crystal	space group	case	method	remark	result
clean (110) surface of tungsten	-	reaction [C2H5O]* + MoCl5 → Cl* + [C2H5O]MoCl4 at a full inhibitor layer of ethanol (bound by EtOH → C2H5O* + ½ H2; 6.7 per nm²), 1.48 nm² cell, gas at 10 Pa	transition-state theory on optB88-vdW//r2SCAN+rVV10	not checked against measurements; each molecule is taken to wait as the bound ion; other bonds change too; the separated products may be too high; with estimated vibrations	Arrhenius-form activation energy for release of the gaseous product from the surface at 400 °C 1.28 eV; base-10 logarithm of the product desorption rate constant in s⁻¹ at 400 °C 10.6
bare TiN(100)	-	MoO2Cl2 adsorbed on a full inhibitor layer of bis(dimethylamino)dimethylsilane (bound by SiMe2(NMe2)2 → SiC4H12N* + C2H6N*; 1.1 per nm²), less one molecule per cell,, 1.78 nm² cell	transition-state theory on r2SCAN+rVV10	not checked against measurements; its electronic state is in doubt; with estimated vibrations	kB T² d ln k_des/dT for molecular desorption at 400 °C 5.09 eV; log10 of the pre-exponential factor for molecular desorption in s⁻¹ at 400 °C 19.1; log10(k_des/s⁻¹) for molecular desorption at 250 °C -30.0; log10(k_des/s⁻¹) for molecular desorption at 400 °C -19.0; log10(k_des/s⁻¹) for molecular desorption at 550 °C -12.1
InGaZnO4 in the amorphous phase	-	O atom (bonded to 2 In and 1 Ga; 3.77 Å from the defect) (the lower in coupling of 2 such) at interstitial H (charge +1; as a hydroxyl; nearest metals Ga at 2.3 Å, In at 2.7 Å, In at 2.8 Å, Ga at 2.8 Å and In at 3.0 Å)	HSE06 on r2SCAN geometries	such values missed their lab check; a learned potential made the glass	¹⁷O quadrupolar coupling constant C_Q 5.95 MHz
bare (-111) surface of monoclinic HfO2	-	O atom (in CHO2; bonded to C, and to Hf of the surface; one of 2 alike) of reacted HCOOH (split into CHO2 (on Hf) and H (on O)), coverage 0.76 per nm²	PBEsol ΔSCF on r2SCAN+rVV10 geometries	not checked against measurements; other products may be lower	EB(O 1s) − EB(O 1s, O bonded to C in HCOOH gas) -1.21 eV
a-SiO2 with an OH site density of 4.1 sites/nm²	-	MoF6 adsorbed on a full inhibitor layer of bis(dimethylamino)dimethylsilane (bound by SiMe2(NMe2)2 + H* → SiC4H12N* + C2H7N; 2.1 per nm²), 1.45 nm² cell	r2SCAN+rVV10	not checked against measurements; one patch of a glass that a learned potential made; the slab has a lower form	molecular adsorption energy, E(surface + molecule) − E(surface) − E(molecule) -0.64 eV
regular Al-O bond near the interface of Al2O3 on Ga-terminated GaAs(001)	-	1.2 Å into the amorphous Al2O3 from interface 1, the upper cation-terminated (001) face of GaAs against Al2O3, total charge 0, reaction: Al-O + H2O → Al-OH + H-O	RPBE	one path at one site in one model; not checked against measurements	activation energy of the forward reaction 0.99 eV; barrier height for the reverse reaction 0.09 eV; reaction energy, ΔE 0.89 eV
one Mn atom on free-standing pristine monolayer 1T-ZrS2	-	where it lands, in a periodic sheet of 48 atoms	HSE06+rVV10 on r2SCAN+rVV10 geometries	-	highest occupied level relative to vacuum on the atom side -5.31 eV; LUMO energy relative to the vacuum level on the atom's side -4.78 eV
gas-phase ion-pair formation e⁻ + CoMe → Co⁺ + CH3⁻ + e⁻	-	-	PBE0-D3(BJ)//ωB97X-D3(BJ)	not checked against measurements; the double hybrid and the other functionals disagree	0 K thermochemical limit for the reaction 10.04 eV
SiH2CH2CHCH2* dissociation into CH2CHCH2* and SiH2* on the Co/Si-terminated CoSi(100) surface	-	-	r2SCAN+rVV10//rev-vdW-DF2	the same calculation in rev-vdW-DF2 missed its lab check; the slab's lower magnetic state isn't used	Ea from the adsorbed reactant 0.93 eV
Si(100)-(2×1):H with H–Si–Si–H dimers	-	surface Si atom (bonded to H and 2 Si, and to Cl of the adsorbate; level with the adsorbate-free surface's top heavy atom) beside reacted SnCl4 (split into Cl3Sn (on Si) and Cl (on Si)), coverage 0.85 per nm²	PBEsol ΔSCF on r2SCAN+rVV10 geometries	its lab check passed, but had no case like this; other products may be lower	Si 2p3/2 BE (vs. E_vac of the adsorbate-free surface, one-point calibration to experiment) 104.94 eV; ΔBE(Si 2p3/2) vs. the substrate peak 0.95 eV
bare Ru(0001)	-	reaction Mo(NtBu)2(NMe2)2 → Mo(NtBu)2(NMe2)* + NMe2* (Mo(NtBu)2(NMe2)2 = bis(tert-butylimido)bis(dimethylamido)molybdenum), 1.57 nm² cell	optB88-vdW//r2SCAN+rVV10	not checked against measurements	adsorbed-product state energy with respect to the isolated reactants -3.92 eV
the reaction PH2* → PH* + H* on Si-terminated MnP-type RhSi(011) (axes b < a < c)	-	-	r2SCAN+rVV10//rev-vdW-DF2	not checked against measurements	ΔrE for separately adsorbed species -0.15 eV
β-Si3N4(10-10) with 4.5 NH2 and 4.5 NH per nm²	-	Cl atom (in Cl3Hf; bonded to Hf) of the adsorbed product of the step N-H* + HfCl4 → N-HfCl3* + HCl, coverage 0.76 per nm²	r2SCAN ΔSCF on r2SCAN+rVV10 geometries	not checked against measurements; the product may have lower forms	EB(Cl 2p3/2) − EB(Cl 2p3/2, Cl bonded to Hf in HfCl4 gas) -2.34 eV; Cl 2p3/2 initial-state shift vs. Hf-bound Cl in HfCl4(g) -1.46 eV; core-hole screening part of the Cl 2p3/2 CLS relative to Cl bonded to Hf in an isolated HfCl4 molecule -0.88 eV
chlorinated α-Al2O3(0001), with 5.1 terminal Cl and 5.1 bridging OH per nm²	-	etch step *AlCl + *O + HF(g) + HF(g) → *AlCl-F + *O-H + HF(g) (HF splitting its H-F bond over AlCl and O, with a second HF as the proton's relay), 1.37 nm² cell	r2SCAN+rVV10	-	length of the newly formed Al–F bond in the product 1.76 Å; length of the newly formed O–H bond in the product 0.97 Å
gas-phase reaction Al(acac)Cl2 → Al(CH3C(O)CHC(CH2)O)Cl2 + H	-	acac: acetylacetonate	CCSD(T)//PBE0-D3(BJ)	not checked against measurements	molar enthalpy of reaction at 298 K 394.2 kJ mol⁻¹
Mo	Im-3m	free-standing 3.94 nm thick (100) film, 25 atomic layers, 300 K, current along [001]	r2SCAN meta-GGA	not checked against measurements	ballistic Landauer conductance per width 39.8 G₀/nm; area-normalized ballistic conductance 0.782 ×10¹⁵ S/m²; conductance per unit cross section relative to bulk in the ballistic limit 0.635; conductivity relative to bulk at the same constant relaxation time 0.430
amorphous In-Ga-Zn oxide (In:Ga:Zn = 3:1:1)	-	O atom (bonded to 2 In and 1 Zn; 3.66 Å from the defect) at an O vacancy holding one H (charge +1; as H on metal; the missing O was bonded to 1 In and 3 Zn; nearest metals Zn at 2.0 Å, Zn at 2.1 Å, Zn at 2.4 Å, In at 2.5 Å and In at 3.0 Å)	LAK on r2SCAN geometries	such values missed their lab check; a learned potential made the glass	¹⁷O quadrupolar coupling constant C_Q 4.36 MHz
initially clean bixbyite In2O3(111) after adsorption of 6.8 HCl/nm²	-	removal of one surface atom as InCl3(g), 1.78 nm² cell	RPBE//r2SCAN+rVV10	not checked against measurements; a rebuilt layer, which a real surface needn't reach; an upper bound	energy cost of removal at the easiest site found, with any ligands abstracted from the surface 0.43 eV
O solute at the Cu(111)∥bcc-Ta(110) CSL interface	-	one solute atom per 0.78 nm², matched at 14:10 surface cells, rotated by 10.2°, Ta strained by 3.1% and -2.7%	RPBE	not checked against measurements; an idealized interface, with no sites tried inside the Ta	energy change on moving the solute from an interstitial site in bulk Cu to the most stable segregation site -4.03 eV
bond-breaking step that turns adsorbed AlH(CH3)2Cl into adsorbed AlH(CH3)2 plus chlorine adatom on Al/Rh-terminated RhAl(110)	-	-	harmonic transition-state theory on r2SCAN+rVV10//rev-vdW-DF2	the same calculation in rev-vdW-DF2 missed its lab check on barriers; a bond is so stretched that an adsorbate may be little more than its pieces; the barrier may be far too high, as the path may not begin at the reactant's lowest pose; only an estimate, as no saddle converged	log10 of the forward rate constant in s⁻¹ at 200 °C 10.4; log10 of the forward rate constant in s⁻¹ at 300 °C 10.7; log10 of the forward rate constant in s⁻¹ at 400 °C 11.0; log₁₀(k_−1/s⁻¹), reverse step, per site with θ = 1 for each reacting adsorbate, T = 300 °C 10.3
(11-20)-cut slab of B4 (wurtzite, P63mc) ZnO with 10 cationic layers and vacuum on both sides	-	with 3 H2O taken up on each face per 29 Å² cell	r2SCAN+rVV10	the same calculation in HSE06 missed its lab check; some molecules are loosely bound and turn easily; sensitive to the arrangement of H; the k-mesh can miss a band edge	average bulk-referenced IP of the two surfaces 5.38 eV
MgO (magnesium oxide)	-	defect pair of an oxygen vacancy and an oxygen vacancy (V_O–V_O), charge +1, spin 1/2, about D2h symmetry, nucleus: O with 6 Mg at 2.09 to 2.13 Å, 2.09 Å from the atom with the most spin, mean of 2 alike	PBEsol on HSE06 geometries	-	isotropic hyperfine interaction with the oxygen-17 nucleus -9.61 MHz; ¹⁷O axial hyperfine parameter b with A∥ = a + 2b -2.20 MHz; electric quadrupole interaction constant eQV_zz/h of O-17 -0.41 MHz; Voronoi atomic spin population ρ 0.015 electrons
wurtzite GaN with 8.33% Sr and 8.33% Ti on the cation sublattice	-	stress-free, one quasi-random Ga40Sr4Ti4N48 cell	r2SCAN+rVV10	-	CN_eff(N) 3.7; mean bond distance of N to its bonded neighbours 1.955 Å
AlN (aluminum nitride)	P6_3mc	ordered alloy formed by replacing 1 out of every 4 Al atoms with Ga, wurtzite structure, neutral Al3GaN4 cell of symmetry P3m1, Ga fills whole (0001) planes, in tension along [0001], other stresses relaxed	r2SCAN meta-GGA	-	minimum Ga–N distance at maximum stress among atoms that are neighbors in the unstrained crystal 1.94 Å; largest separation of initially neighbouring gallium and nitrogen atoms at the highest stress reached 2.31 Å; minimum Al–N distance at maximum stress among atoms that are neighbors in the unstrained crystal 1.9 Å; largest separation of initially neighbouring aluminum and nitrogen atoms at the highest stress reached 2.18 Å
dissociative ionization channel e⁻ + Ni(O2CH) → O2CH⁺ + Ni + 2e⁻ (gas phase, rearranged cation)	-	-	ωB97M-V//ωB97X-D3(BJ)	not checked against measurements	0 K thermochemical limit for the reaction 11.66 eV
the gas-phase reaction Ge(NMe2)4 + HF → GeF(NMe2)3 + HNMe2	-	-	ωB97M-V//PBE0-D3(BJ)	not checked against measurements	reaction enthalpy change, ΔH_rxn (298 K) -59.2 kJ mol⁻¹; G(products) − G(reactants) at 298 K and 1 bar -75 kJ mol⁻¹; G(products) − G(reactants) at 500 K and 1 bar -85 kJ mol⁻¹; G(products) − G(reactants) at 700 K and 1 bar -95 kJ mol⁻¹
clean (110) facet of rutile-structured TiO2	-	etch step CF4(g) → CF3 (on 1 O and 1 Ti) + F (on 1 Ti) (CF4 breaking its C-F bond), 1.15 nm² cell	RPBE//r2SCAN+rVV10	not checked against measurements; sensitive to the slab's thickness	intrinsic activation energy (relative to the adsorbed reactant) 2.43 eV; transition-state energy relative to the separated reactants 2.72 eV; energy barrier for the back reaction 3.39 eV; largest cumulative energy rise between any state and a later one on the reaction pathway 2.72 eV
CH3CH2CH2CH/Al3Sc(111) with mixed Al/Sc termination	-	-	rev-vdW-DF2	-	closest C(ads)–Al(surf) contact 2.11 Å; closest C(ads)–Sc(surf) contact 2.26 Å; closest H(ads)–Sc(surf) contact 2.13 Å; adsorbate C–C bond length 1.53 Å
the reaction Ir(EtCp)* → Ir(cyclo[C(CHCH3)CHCHCHCH])* + H* on Ir(111)	-	-	r2SCAN+rVV10//rev-vdW-DF2	the same calculation in rev-vdW-DF2 missed its lab check	Ea from the adsorbed reactant 0.83 eV
amorphous Ga-Zn oxide (Ga:Zn = 1:5)	-	O atom (bonded to 4 Zn; 3.32 Å from the defect) at an O vacancy (charge +2; the missing O was bonded to 4 Zn; nearest metals Zn at 2.3 Å, Zn at 2.7 Å, Zn at 2.8 Å, Zn at 3.4 Å and Zn at 3.7 Å)	r2SCAN meta-GGA	not checked against measurements; a learned potential made the glass; without the cell's charged background, about 0.2 eV higher per unit of positive charge; with the core hole its sign may differ	initial-state O 1s binding energy relative to the average for oxygen in the defect-free film 0.38 eV; defect-induced initial-state shift in the O 1s binding energy of the same atom 0.28 eV
rutile TiO2 with 1 Al for Ti and 1 Ta for Ti in 8 formula units	-	lowest arrangement found, (110) film at +2% biaxial strain, space group P1, the ideal rutile cell's axes a ≤ b, single domain at 0 K and fixed strain	r2SCAN+rVV10 with PBEsol's Born charges and ε∞	this method missed its lab check; for one orientation of the dopants; seems to include a switch that may be irreversible; the cell is polar, so this may be a frozen ferroelectric's response; undoped rutile TiO2 comes out much too soft	out-of-plane differential permittivity averaged over fields from −1 to +1 MV/cm 162; through-thickness polarization induced by a 1 MV/cm field (polarity with the weaker response) 10.54 μC cm⁻²; volumetric energy storage density (ESD) at 1 MV/cm across the film thickness in the stiffer bias polarity 4.77 J/cm³
gas-phase reaction GeH3Br → GeH3 + Br	-	-	a collision-limit estimate on ωB97M(2)//PBE0-D3(BJ)	not checked against measurements	upper-limit estimate of log10(k∞ / s⁻¹) at T = 200 °C -21.4; upper-limit estimate of log10(k∞ / s⁻¹) at T = 300 °C -14.8; upper-limit estimate of log10(k∞ / s⁻¹) at T = 400 °C -10.2